{"formula": "Ti3MnPd2Al3", "sg": "P-62m", "xc": "r2SCAN meta-GGA", "imaginary part of the interband dielectric function at 3 eV": 17, "imaginary part of the interband dielectric function at 5 eV": 9.4}
{"formula": "Tl4SeS2", "sg": "Cmcm", "xc": "r2SCAN+rVV10", "imaginary part of the interband dielectric function at 0.5 eV": 6.9, "imaginary part of the interband dielectric function at 0.75 eV": 6.0, "imaginary part of the interband dielectric function at 1 eV": 7.6, "imaginary part of the interband dielectric function at 1.25 eV": 5.9, "imaginary part of the interband dielectric function at 1.5 eV": 6.9, "imaginary part of the interband dielectric function at 2 eV": 8.3}
{"formula": "BaCaMg2Si2", "sg": "P-3m1", "xc": "r2SCAN meta-GGA", "imaginary part of the interband dielectric function at 0.5 eV": 1.1, "imaginary part of the interband dielectric function at 0.75 eV": 2.5, "imaginary part of the interband dielectric function at 1 eV": 5.4, "imaginary part of the interband dielectric function at 1.25 eV": 7.5, "imaginary part of the interband dielectric function at 1.5 eV": 14, "imaginary part of the interband dielectric function at 2 eV": 19}
{"formula": "Ag4Al3", "sg": "C2/m", "xc": "r2SCAN meta-GGA", "imaginary part of the interband dielectric function at 3 eV": 10, "imaginary part of the interband dielectric function at 5 eV": 3.5}
{"formula": "TaNb3In", "sg": "C2/m", "xc": "r2SCAN meta-GGA", "imaginary part of the interband dielectric function at 0.5 eV": 98, "imaginary part of the interband dielectric function at 0.75 eV": 65, "imaginary part of the interband dielectric function at 1 eV": 48, "imaginary part of the interband dielectric function at 1.25 eV": 36, "imaginary part of the interband dielectric function at 1.5 eV": 33, "imaginary part of the interband dielectric function at 2 eV": 27}
{"formula": "Rh9IrZn2", "sg": "P4/mmm", "xc": "r2SCAN meta-GGA", "imaginary part of the interband dielectric function at 0.5 eV": 198, "imaginary part of the interband dielectric function at 0.75 eV": 118, "imaginary part of the interband dielectric function at 1 eV": 82, "imaginary part of the interband dielectric function at 1.25 eV": 71, "imaginary part of the interband dielectric function at 1.5 eV": 51, "imaginary part of the interband dielectric function at 2 eV": 29}
{"formula": "Pd2CuGa", "sg": "Fm-3m", "xc": "r2SCAN meta-GGA", "imaginary part of the interband dielectric function at 0.5 eV": 30, "imaginary part of the interband dielectric function at 0.75 eV": 25, "imaginary part of the interband dielectric function at 1 eV": 12, "imaginary part of the interband dielectric function at 1.25 eV": 6.7, "imaginary part of the interband dielectric function at 1.5 eV": 7.9, "imaginary part of the interband dielectric function at 2 eV": 10}
{"formula": "Mo12AlGe3", "sg": "Pmmm", "xc": "r2SCAN meta-GGA", "imaginary part of the interband dielectric function at 3 eV": 25, "imaginary part of the interband dielectric function at 5 eV": 12}
{"formula": "Hf8Pd3Cu", "sg": "P4/mmm", "xc": "r2SCAN meta-GGA", "imaginary part of the interband dielectric function at 3 eV": 16, "imaginary part of the interband dielectric function at 5 eV": 9.9}
{"formula": "SrNi2Al", "sg": "P63/mmc", "xc": "r2SCAN meta-GGA", "imaginary part of the interband dielectric function at 0.5 eV": 13, "imaginary part of the interband dielectric function at 0.75 eV": 5.4, "imaginary part of the interband dielectric function at 1 eV": 21, "imaginary part of the interband dielectric function at 1.25 eV": 15, "imaginary part of the interband dielectric function at 1.5 eV": 12, "imaginary part of the interband dielectric function at 2 eV": 10}
{"formula": "YMgPt2P2", "sg": "P6_3/mmc", "xc": "r2SCAN meta-GGA", "imaginary part of the interband dielectric function at 0.5 eV": 43, "imaginary part of the interband dielectric function at 0.75 eV": 37, "imaginary part of the interband dielectric function at 1 eV": 28, "imaginary part of the interband dielectric function at 1.25 eV": 24, "imaginary part of the interband dielectric function at 1.5 eV": 16, "imaginary part of the interband dielectric function at 2 eV": 9.0}
{"formula": "IrPd2Zn4", "sg": "I4/mmm", "xc": "r2SCAN meta-GGA", "imaginary part of the interband dielectric function at 3 eV": 12, "imaginary part of the interband dielectric function at 5 eV": 5.0}
{"formula": "CaAu2In4", "sg": "Cmmm", "xc": "r2SCAN meta-GGA", "imaginary part of the interband dielectric function at 3 eV": 7.6, "imaginary part of the interband dielectric function at 5 eV": 3.1}
{"formula": "Ag2Au3In2", "sg": "C2/m", "xc": "r2SCAN meta-GGA", "imaginary part of the interband dielectric function at 3 eV": 5.6, "imaginary part of the interband dielectric function at 5 eV": 3.8}
{"formula": "CaNi6Sb4", "sg": "P-6m2", "xc": "r2SCAN meta-GGA", "imaginary part of the interband dielectric function at 0.5 eV": 87, "imaginary part of the interband dielectric function at 0.75 eV": 44, "imaginary part of the interband dielectric function at 1 eV": 29, "imaginary part of the interband dielectric function at 1.25 eV": 21, "imaginary part of the interband dielectric function at 1.5 eV": 18, "imaginary part of the interband dielectric function at 2 eV": 13}
{"formula": "ScPd3Sn", "sg": "Cmcm", "xc": "r2SCAN meta-GGA", "imaginary part of the interband dielectric function at 3 eV": 11, "imaginary part of the interband dielectric function at 5 eV": 8.6}
{"formula": "TaVPt6", "sg": "P4/mmm", "xc": "r2SCAN meta-GGA", "imaginary part of the interband dielectric function at 3 eV": 32, "imaginary part of the interband dielectric function at 5 eV": 8.4}
{"formula": "Ca2MgNi4Sb3", "sg": "P-4m2", "xc": "r2SCAN meta-GGA", "imaginary part of the interband dielectric function at 0.5 eV": 56, "imaginary part of the interband dielectric function at 0.75 eV": 27, "imaginary part of the interband dielectric function at 1 eV": 22, "imaginary part of the interband dielectric function at 1.25 eV": 16, "imaginary part of the interband dielectric function at 1.5 eV": 14, "imaginary part of the interband dielectric function at 2 eV": 9.3}
{"formula": "Y5Rh4Sn", "sg": "P4/mmm", "xc": "r2SCAN meta-GGA", "imaginary part of the interband dielectric function at 3 eV": 11, "imaginary part of the interband dielectric function at 5 eV": 9.4}
{"formula": "SrIrGaSn", "sg": "R3m", "xc": "r2SCAN meta-GGA", "imaginary part of the interband dielectric function at 0.5 eV": 5.5, "imaginary part of the interband dielectric function at 0.75 eV": 9.1, "imaginary part of the interband dielectric function at 1 eV": 21, "imaginary part of the interband dielectric function at 1.25 eV": 28, "imaginary part of the interband dielectric function at 1.5 eV": 25, "imaginary part of the interband dielectric function at 2 eV": 11}
{"formula": "Pd3Sn2Se2", "sg": "R-3m", "xc": "r2SCAN meta-GGA", "imaginary part of the interband dielectric function at 3 eV": 15, "imaginary part of the interband dielectric function at 5 eV": 6.9}
{"formula": "VNi5Zn4", "sg": "P4/mmm", "xc": "r2SCAN meta-GGA", "imaginary part of the interband dielectric function at 0.5 eV": 75, "imaginary part of the interband dielectric function at 0.75 eV": 57, "imaginary part of the interband dielectric function at 1 eV": 33, "imaginary part of the interband dielectric function at 1.25 eV": 31, "imaginary part of the interband dielectric function at 1.5 eV": 27, "imaginary part of the interband dielectric function at 2 eV": 18}
{"formula": "BaAu4Al8Ge", "sg": "P4mm", "xc": "r2SCAN meta-GGA", "imaginary part of the interband dielectric function at 3 eV": 16, "imaginary part of the interband dielectric function at 5 eV": 7.1}
{"formula": "TaSe2S", "sg": "Cmcm", "xc": "r2SCAN+rVV10", "imaginary part of the interband dielectric function at 3 eV": 9.5, "imaginary part of the interband dielectric function at 5 eV": 10}